Computed values

Compound	Method	Remark	Activation barrier from the adsorbed reactant [eV]
AlClI3* ⟶ AlClI2* + I* at the Al-terminated (110) facet of γ-phase TiAl	r²SCAN+rVV10//rev-vdW-DF2	the same calculation in rev-vdW-DF2 missed its lab check; a bond is so stretched that an adsorbate may be little more than its pieces; only an estimate, as no saddle converged; the slab's lower magnetic state isn't used	0.02